Computed values

NiCu5Sn2 (Pmm2, no. 25) by DFT-r2SCAN -> density 9.276 g/cm³, mean distance to the nearest neighbour 2.604 Å, lattice constant a 4.299 Å, lattice constant b 5.392 Å, lattice constant c 4.741 Å, mean distance from the Ni site to its 12 nearest neighbours 2.680 Å